{"formula": "RhB2", "sg": "Pmmn", "xc": "GGA-PBEsol", "bulk modulus [GPa]": 273}
{"formula": "RuCu8", "sg": "I4/mmm", "xc": "MACE-MPA-0 (machine-learned potential)", "bulk modulus [GPa]": 145}
{"formula": "Ba2RuZnN", "sg": "No. 123", "xc": "GGA-PBEsol", "bulk modulus [GPa]": 63}
{"formula": "Ba2AuAs", "sg": "Fm-3m", "xc": "GGA-PBEsol", "bulk modulus [GPa]": 41}